DFT results

We ran BEEF-vdW on Br substituting for S (next to 1 Pd and 2 Sn) in PdSnS4 (C2/m) (1 in 36) and found that its net magnetic moment of the simulation cell (spin only) is 1 μ_B and its maximum local spin moment is 0.333 μ_B.
We ran AM05 on a thin film exposing the (11-20) face of intermetallic Co3Cu (≈7-Å-thick layer, film plane {110} in the underlying cubic frame) and found that its magnetic moment is 1.23 μ_B/atom.
We ran HISS on indium aluminum selenide (InAlSe2) (#9) and found that its calculated Eg^dir is 1.357 eV and its hole effective mass (harmonic mean over directions) is 0.497 m0.
When zirconium vanadium germanide (ZrV2Ge2) (#127) is calculated with r2SCAN, the volume per atom is 15.7 A^3/atom.
When Li2HgHF6 (#12) is calculated with PET-MAD-S 1.6 (machine-learned potential), the modulus of rigidity (Hill average) is 23.37 GPa, the VRH-averaged elastic modulus E is 60.77 GPa, the Poisson's ratio (Voigt–Reuss–Hill average) is 0.300, the vL (polycrystal) is 4.008 km/s, the polycrystalline transverse sound velocity is 2.142 km/s and the Debye temperature from elastic constants is 322.8 K.
When the (11-20) face of intermetallic BaPdZnAl (#160) (t_film = 6.5 Å) is calculated with PET-OMAD-S (machine-learned potential), the surface formation energy is 0.81 J/m².
When indium gallium aluminum nitride (InGa4Al3N8) (#8) is calculated with HSE06, the length of lattice vector a is 11.74 Å, the length of lattice vector b is 3.192 Å and the c-axis lattice parameter is 11.09 Å.
We ran DD-r2SCANH on V substituting for Se (site 1 of 2) in γ-InSe (R3m) (1 in 14) and found that its net magnetic moment of the simulation cell (spin only) is 5 μ_B and its maximum local spin moment is 3.244 μ_B.
We ran PBEsol on the (10-10) surface of D019 Fe3Ga (P63/mmc) (13.2 Å film) and found that its magnetic moment is 1.55 μ_B/atom.
We ran PBEsol on intermetallic BaCu (#166) and found that its volume per atom is 33.5 A^3/atom.
We ran r2SCAN on a neutral Pd vacancy (site 2 of 2) in TiPd3 (I4/mmm) (32-atom cell) and found that its electronic DOS in a window of about ±0.4 eV centered on the Fermi energy is 0.581 states/eV per atom.
We ran PBEsol on the (0001) surface of MnIr2Al4 (R-3m) (20.1 Å film) and found that its surface formation energy is 1.77 J/m².